Calculated properties

Task: estimate the SOGGA result for Zn$_{3}$CdS$_{2}$Se$_{2}$ (010) [Cm, #8] (4.0 Å film).
Answer: VBM depth below vacuum 5.88 eV

Task: estimate the DFT-r2SCAN result for Ni substituting for Al in ZnAl2Te4 [P-42m] (1 in 8).
Answer: energy of substitution 2.14 eV

Task: estimate the LAK result for AlBN$_{2}$ (11$\bar{2}$0) [R3m, #160] (5.7 Å film) (remark: doubtful: it includes the strain energy of another functional's geometry).
Answer: surface energy 0.73 J m-2

Task: estimate the mBJ result for Ba$_{2}$AsH [P4/nmm, #129].
Answer: harmonic mean of the directional hole effective masses 0.554 m_0

Q: What does DFT-HSE06 give for the (101) facet of Sc$_{2}$HfP$_{2}$ (scandium hafnium phosphide) [P4/mbm, #127] (12.7 Å film) (remark: doubtful: it includes the strain energy of another functional's geometry)?
A: The surface energy is 1.93 J m-2.

Task: estimate the HSEsol result for the (11-20) surface of CaMgAu2 [R-3m] (4.7 Å film) (remark: doubtful: it includes the strain energy of another functional's geometry).
Answer: surface energy 0.86 J m-2

Q: What does optB88-vdW give for the (010) surface of Mg2HgS3 [Fdd2] (18.2 Å film)?
A: The calculated direct band gap is 1.891 eV.

Q: What does HSE06+D3 give for a 2D slab of TiHf$_{3}$S$_{2}$Se$_{6}$ [C2, #5] (1 layer)?
A: The calculated direct band gap is 0.986 eV.

Q: What does PET-OMat-S+D3(BJ) (machine-learned potential) give for InAlSb$_{2}$ (indium aluminum antimonide) [R3m, #160]?
A: The average volume per atom is 32.0 Å³/atom.

Q: What does WC give for a neutral Cd-site vacancy (site 3 of 6) in Cd$_{6}$S$_{5}$Se [Cm, #8] (36-atom cell) (remark: doubtful: the moment doesn't fit the electron count, so bands are partly filled on this k-mesh)?
A: The total spin magnetic moment of the cell is 0.888 μ_B and the largest atomic spin magnetic moment is 0.101 μ_B.

Q: What does PET-OMat-S (machine-learned potential) give for neutral antisite Pt on the Pd sublattice in V-Co-Pt-Pd compound VCoPtPd [I$\bar{4}$m2, #119] (32-atom cell, from the pure elements)?
A: The formation energy E$_{f}$ is -0.39 eV.

Task: estimate the SevenNet-0+D3(BJ) (machine-learned potential) result for CsRbSn$_{4}$Br$_{10}$ (cesium rubidium tin bromide) [I422, #97].
Answer: arithmetic mean of the Voigt and Reuss shear moduli 7.10 GPa, E$_{Hill}$ 18.00 GPa, frequency of the highest optical mode at Γ in the computed cell 160.7 cm^-1, excess enthalpy over a mechanical mixture of I4/mcm RbSn$_{2}$Br$_{5}$ and I4/mcm CsSn$_{2}$Br$_{5}$ 0.676 meV atom⁻¹, Hill-averaged Poisson ratio 0.268 and longitudinal acoustic velocity (polycrystalline average) 2.194 km/s

Task: estimate the DFT-PBEsol result for the (100) facet of IrSi (iridium silicide) [P2$_{1}$/c, #14] (4.2 Å film).
Answer: calculated energy band gap 0.00 eV

Task: estimate the DFT-HSE06 result for pyrite-type SiN$_{2}$ (110) (6.3 Å film).
Answer: mean nearest-neighbor separation 1.579 Å, vertical distance between the film's topmost and bottommost nuclei 6.215 Å and shortest interatomic distance 1.438 Å

Q: What does SOGGA give for HfGeTe [P4/nmm, #129] (remark: doubtful: it includes the strain energy of another functional's geometry)?
A: The E$_{f}$ is -0.79 eV per atom.

Q: What does DFT-r2SCAN give for an As-for-S substitution (site 3 of 3) in CdMgSSe [P3m1, #156] (1 in 9)?
A: The energy of substitution is 3.14 eV.

Q: What does DFT-PBEsol give for ThAsS (100) [P4/nmm, #129] (7.9 Å film)?
A: The CBM depth below vacuum is 4.07 eV.

Task: estimate the DFT-r2SCAN result for a neutral N-site vacancy (site 1 of 3) in VZr$_{4}$C$_{2}$N$_{3}$ [Imm2, #44] (30-atom cell).
Answer: average outward breathing displacement of the defect's nearest neighbours 0.075 Å and maximum host-atom displacement Δr$_{max}$ 0.119 Å

Q: What does r2SCAN+SOC give for Hf substituting for Zr in MgZrAu6 [C2/m] (1 in 4)?
A: The electronic density of states near the Fermi level (within about 0.4 eV) is 0.341 states/eV per atom.

Q: What does r2SCAN+D3(BJ) give for S substituting for N in Ba4N2FBr [R-3m] (1 in 8) (remark: doubtful)?
A: The total spin magnetic moment of the cell is 0.000 μ_B and the largest atomic spin magnetic moment is 0.000 μ_B.

Q: What does rev-vdW-DF2 give for Y$_{6}$In$_{2}$O (yttrium indium oxide) [Fm$\bar{3}$m, #225]?
A: The electronic density of states near the Fermi level (within about 0.4 eV) is 0.900 states/eV per atom.

Q: What does DFT-r2SCAN give for a Ga-for-Ni substitution in inverse spinel Fe$_{2}$NiO$_{4}$ [Imma, #74] (1 in 4)?
A: The total spin magnetic moment of the cell is 45 μ_B and the largest atomic spin magnetic moment is 4.000 μ_B.

Task: estimate the DFT-PBEsol result for a neutral V interstitial in RbVP2S7 [C2] (33-atom cell).
Answer: total spin magnetic moment of the cell 5 μ_B and largest atomic spin magnetic moment 1.613 μ_B

Q: What does DFT (LDA) give for an Y-for-Hf substitution in Co$_{2}$HfSi$_{2}$ (cobalt hafnium silicide) [I4/mmm, #139] (1 in 5) (remark: doubtful: it includes the strain energy of another functional's geometry)?
A: The energy of substitution is -0.19 eV.

Task: estimate the DFT-HSE06 result for the Sr-Ca-Pt-Li compound SrCaPtLi [Cm, #8].
Answer: calculated energy band gap 0.00 eV

Q: What does rMS-RPBEl give for a W-for-Sr substitution in Sr$_{2}$SnO$_{4}$ (strontium tin oxide) [Cmce, #64] (1 in 8) (remark: doubtful: it includes the strain energy of another functional's geometry)?
A: The energy of substitution is 5.97 eV.

Task: estimate the DFT-HSE06 result for a neutral interstitial N atom in Mg-Zr-In compound MgZr$_{9}$In$_{2}$ [P4/mmm, #123] (24-atom cell).
Answer: electronic density of states near the Fermi level (within about 0.4 eV) 0.688 states/eV per atom

Q: What does DFT-r2SCAN give for As substituting for S (site 1 of 4) in CsCrP2S7 [C2] (1 in 28)?
A: The largest atomic spin magnetic moment is 2.849 μ_B.

Q: What does rev-vdW-DF2 give for the (100) facet of SrCd$_{2}$Ge$_{2}$ (strontium cadmium germanide) [I4/mmm, #139] (8.9 Å film)?
A: The electronic density of states near the Fermi level (within about 0.2 eV) is 0.470 states/eV per atom.

Task: estimate the r2SCAN+SOC result for the (100) facet of Ta$_{3}$NbP$_{4}$ (tantalum niobium phosphide) [Imm2, #44] (8.2 Å film).
Answer: electronic density of states near the Fermi level (within about 0.2 eV) 0.430 states/eV per atom

Q: What does DFT-PBEsol give for Sn$_{2}$Si$_{7}$C [R3m, #160]?
A: The E$_{f}$ is 0.23 eV per atom.

Task: estimate the CAM-B3LYP result for SrLa$_{2}$SnO$_{6}$ (strontium lanthanum tin oxide) [P2$_{1}$/c, #14].
Answer: calculated widest DOS gap near the Fermi level E$_{F}$ 6.418 eV and calculated electronic gap between occupied and empty levels 6.418 eV